rev-vdW-DF2 gives SnWMoS6 (Cm, monoclinic) (remark: doubtful: it includes the strain energy of another functional's geometry) a formation enthalpy of -0.63 eV/atom.
OFR2 predicts that Co2Ir3Al5 (C2/m, monoclinic) (remark: doubtful: it includes the strain energy of another functional's geometry) has a formation enthalpy of -0.81 eV/atom.
GGA-PBEsol predicts that CaPtPdGa5 (Imm2) has a formation enthalpy of -0.59 eV/atom.
optPBE-vdW gives Ti6CoCu5 (Cmm2, orthorhombic) (remark: doubtful: it includes the strain energy of another functional's geometry) a formation enthalpy of -0.15 eV/atom.
PET-MAD-S 1.6+D3(BJ) (machine-learned potential) predicts that AlIn4As2Sb3 (Cm) has a formation enthalpy of -0.27 eV/atom.
PBEsol+D3 gives CsNaPH (P3m1, trigonal) (remark: doubtful: it includes the strain energy of another functional's geometry) a formation enthalpy of -0.36 eV/atom.
GGA-PBEsol gives V3W2Mo3 (Immm) a formation enthalpy of -0.11 eV/atom.
GGA-PBEsol predicts that MgPtIn (F-43m) has a formation enthalpy of -0.56 eV/atom.
r2SCAN-L gives YbPdIr (Imma, orthorhombic) a formation enthalpy of -0.77 eV/atom.
optPBE-vdW predicts that AgAuSn2Sb2 (Pca2_1, orthorhombic) (remark: doubtful: it includes the strain energy of another functional's geometry) has a formation enthalpy of 0.04 eV/atom.
PET-MAD-S 1.6 (machine-learned potential) gives ordered BaSn0.25Si0.5Ge2.25 (Cm, monoclinic) a formation enthalpy of -0.32 eV/atom.
HSE gives Ta3Fe (Pm-3n) a formation enthalpy of 0.32 eV/atom.
r²SCAN predicts that KLaZrSnO6 (I-4, tetragonal) has a formation enthalpy of -2.97 eV/atom.
r²SCAN predicts that Ba4SbBr5 (C2/m, monoclinic) has a formation enthalpy of -2.30 eV/atom.
PET-OMAD-S (machine-learned potential) gives ordered Sr2Al1.5Ga1.5 (Amm2, orthorhombic) a formation enthalpy of -0.34 eV/atom.
WC predicts that WRuNi2 (I4/mmm, tetragonal) (remark: doubtful: it includes the strain energy of another functional's geometry) has a formation enthalpy of -0.03 eV/atom.
BLYP predicts that Cs2Cd2SPo2 (C2/m, monoclinic) (remark: doubtful: it includes the strain energy of another functional's geometry) has a formation enthalpy of -0.89 eV/atom.
SevenNet-l3i5 (machine-learned potential) predicts that NbW3Mo2 (Imma, orthorhombic) has a formation enthalpy of -0.08 eV/atom.
DFT-LDA predicts that ZrV2Ge2 (P4/mbm, tetragonal) (remark: doubtful: it includes the strain energy of another functional's geometry) has a formation enthalpy of -0.40 eV/atom.
MACE-MPA-0 (machine-learned potential) predicts that ScIn2AlN4 (R3m) has a formation enthalpy of -0.59 eV/atom.
r²SCAN gives Hf6FeAs2 (P-62m) a formation enthalpy of -0.63 eV/atom.
WC gives Ag5Te2S (C2/c, monoclinic) (remark: doubtful: it includes the strain energy of another functional's geometry) a formation enthalpy of 0.10 eV/atom.
mBEEF predicts that CsCaInBr6 (P312, trigonal) (remark: doubtful: it includes the strain energy of another functional's geometry) has a formation enthalpy of -1.75 eV/atom.
GGA-PBEsol gives MgHf4TiNi6 (Imm2, orthorhombic) a formation enthalpy of -0.41 eV/atom.